In6ReO12 [R-3], (0001) slab by r²SCAN -> surface energy 0.76 J/m2
Li2CuSb [F-43m] by PBEsol -> energy of formation -0.43 eV/atom
BaPd3Sb [Imma] by r²SCAN -> energy of formation -0.70 eV/atom
BaGe2O5 [Cmce] by the Bethe-Salpeter equation for an X-ray absorption spectrum (on r²SCAN's bands) (remark: at one of O's 4 sites) -> cross-section at the first peak of the O K edge by the Bethe-Salpeter equation 1.89 Mb
BiScCr2O8 [F222] by r²SCAN+U -> density 5.22 g/cm³, energy above competing phases 114 meV/atom
CaY2Ge4O12 [P4/nbm], (211) surface by r²SCAN+rVV10 (remark: perhaps lowered by a distortion) -> surface energy 1.43 J/m2
Cu2CdGeTe2S2 [C2] by r²SCAN -> net moment 0.00 μB/atom
isoferroplatinum (FePt3) by phonons alone in PBEsol, with the spins held in order, at 300 K -> phonon-limited mean free path of electrons at 300 K 5.5 nm, phonon-limited resistivity at 300 K 21.58 μΩ cm
Ca2InTaO6 [P21/c] by HSE06 -> computed least direct gap 5.90 eV, computed band gap with spin-orbit coupling 5.66 eV
SrZn2As2 [P-3m1] by DD-r²SCANH with spin-orbit coupling -> excess of the least direct gap over the band gap by DD-r2SCANH 0.00 eV
Er3Co2Ge4 [C2/m], (100) slab by r²SCAN -> surface energy 1.37 J/m2
MgCuSb [Pnma] by Boltzmann equation in r²SCAN -> share of the lattice thermal conductivity that is tunnelling between modes at 300 K by the Boltzmann equation in r2SCAN 35.00 %, mean width of the phonons, as a share of their frequency, in r2SCAN at 300 K 6.7 %